{"formula": "ordered In₀.₈Al₀.₂P", "sg": "R3m", "xc": "DFT-PBEsol", "elastic stiffness constant C13 [GPa]": 39.59, "elastic stiffness constant C33 [GPa]": 132.6, "elastic stiffness constant C44 [GPa]": 30.04, "Poisson's ratio (Voigt–Reuss–Hill average)": 0.289, "empirically estimated Vickers hardness [GPa]": 5.182, "polycrystalline longitudinal sound velocity [km s⁻¹]": 5.147}
{"formula": "HfCo2Si", "sg": "P4/mmm", "xc": "DFT-PBEsol", "elastic stiffness constant C13 [GPa]": 149.8, "elastic stiffness constant C33 [GPa]": 331.0, "elastic stiffness constant C44 [GPa]": 96.25, "Poisson's ratio (Voigt–Reuss–Hill average)": 0.322, "polycrystalline longitudinal sound velocity [km s⁻¹]": 5.340, "transverse wave speed c_T in a polycrystalline solid [km s⁻¹]": 2.734}
{"formula": "ScInGaN₃", "sg": "P3m1", "xc": "DFT-PBEsol", "elastic stiffness constant C13 [GPa]": 100.8, "elastic stiffness constant C33 [GPa]": 398.1, "elastic stiffness constant C44 [GPa]": 94.88}
{"formula": "InGa₂PAs₂", "sg": "I4̄m2", "xc": "DFT-PBEsol", "elastic stiffness constant C13 [GPa]": 50.73, "elastic stiffness constant C33 [GPa]": 104.8, "elastic stiffness constant C44 [GPa]": 47.31}
{"formula": "W₂CSi", "sg": "P6̄m2", "xc": "DFT-r2SCAN", "elastic stiffness constant C13 [GPa]": 204.8, "elastic stiffness constant C33 [GPa]": 608.9, "elastic stiffness constant C44 [GPa]": 236.7, "Poisson's ratio (Voigt–Reuss–Hill average)": 0.248, "polycrystalline longitudinal sound velocity [km s⁻¹]": 6.321, "transverse wave speed c_T in a polycrystalline solid [km s⁻¹]": 3.659}
{"formula": "ThMn₂Ge₂", "sg": "I4/mmm", "xc": "DFT-PBEsol", "elastic stiffness constant C13 [GPa]": 102.5, "elastic stiffness constant C33 [GPa]": 200.5, "elastic stiffness constant C44 [GPa]": 95.27, "maximum spin magnetic moment on a single atom [μ_B]": 1.883, "Poisson's ratio (Voigt–Reuss–Hill average)": 0.300, "experiment": "ThMn2Ge2 (phase not stated): ordered moment 1.8 μB (for Mn, 80 K, approximate, common to the compound series, neutron diffraction)"}
{"formula": "ordered GaP₀.₂As₀.₈", "sg": "R3m", "xc": "DFT-PBE", "elastic stiffness constant C13 [GPa]": 28.03, "elastic stiffness constant C33 [GPa]": 135.3, "elastic stiffness constant C44 [GPa]": 37.81, "Poisson's ratio (Voigt–Reuss–Hill average)": 0.227, "empirically estimated Vickers hardness [GPa]": 6.413, "polycrystalline longitudinal sound velocity [km s⁻¹]": 4.966}
{"formula": "TiWC", "sg": "P3m1", "xc": "DFT-PBE", "elastic stiffness constant C13 [GPa]": 126.5, "elastic stiffness constant C33 [GPa]": 463.8, "elastic stiffness constant C44 [GPa]": 104.4}
{"formula": "SnGeSeTe", "sg": "R3m", "xc": "DFT (LDA)", "elastic stiffness constant C13 [GPa]": 29.62, "elastic stiffness constant C33 [GPa]": 55.45, "elastic stiffness constant C44 [GPa]": 39.65, "Poisson's ratio (Voigt–Reuss–Hill average)": 0.226}
{"formula": "Al5P3As2", "sg": "R3m", "xc": "DFT-PBEsol", "elastic stiffness constant C13 [GPa]": 43.08, "elastic stiffness constant C33 [GPa]": 155.9, "elastic stiffness constant C44 [GPa]": 37.90, "Poisson's ratio (Voigt–Reuss–Hill average)": 0.273, "empirically estimated Vickers hardness [GPa]": 6.518, "polycrystalline longitudinal sound velocity [km s⁻¹]": 6.872}
{"formula": "HfSiC2", "sg": "P3m1", "xc": "DFT-PBEsol", "elastic stiffness constant C13 [GPa]": 106.0, "elastic stiffness constant C33 [GPa]": 374.4, "elastic stiffness constant C44 [GPa]": 8.54, "Poisson's ratio (Voigt–Reuss–Hill average)": 0.387}
{"formula": "Sn₂GeSeTe₂", "sg": "P3m1", "xc": "DFT-PBE", "elastic stiffness constant C13 [GPa]": 20.36, "elastic stiffness constant C33 [GPa]": 36.35, "elastic stiffness constant C44 [GPa]": 21.84, "Poisson's ratio (Voigt–Reuss–Hill average)": 0.243, "polycrystalline longitudinal sound velocity [km s⁻¹]": 3.126, "transverse wave speed c_T in a polycrystalline solid [km s⁻¹]": 1.821}